Computed values

compound; space group; theory; remark; electron effective mass [m_e]
tetragonal Tl2CdZnF6; P4/mmm; DFT (PBEsol); -; 0.52
tetragonal Cs2SrZnBi2; P-4m2; r2SCAN meta-GGA; -; 0.10
SrAg2SeTe; P3m1; DFT (PBEsol); doubtful: the gap is so narrow that the bands may be inverted; 0.07
Ir2Bi2SeS; P21; r2SCAN+D3(BJ); -; 0.37
hexagonal Ba3MgO4; P6_3/mmc; AM05; -; 0.25
Ga5P3As2; Cm; r2SCAN meta-GGA; doubtful; 0.26
orthorhombic KTlAgTaSe4; I222; r2SCAN meta-GGA; -; 0.83
rhombohedral In7AlP8; R3m; r2SCAN meta-GGA; -; 0.09
monoclinic SnPb2SiO8; C2/m; r2SCAN meta-GGA; -; 0.16
trigonal CsZnBiF6; P312; DFT-LDA; -; 1.01
orthorhombic YGaAl3N5; Imm2; TASK; -; 0.55
rhombohedral GaAl6P2As5; R3m; r2SCAN meta-GGA; -; 0.33
rhombohedral Cd2InSbO6; R3; r2SCAN meta-GGA; -; 0.19
monoclinic W5S6Se4; Cm; GFN1-xTB (tight binding); doubtful: it relaxed to a cell whose proportions differ from the given one's by over 8%; 0.76
rhombohedral Cs5CuSb2; R-3m; HSE06 hybrid DFT; -; 0.21
SrGe2Br5Cl; Cm; r2SCAN meta-GGA; doubtful; 0.71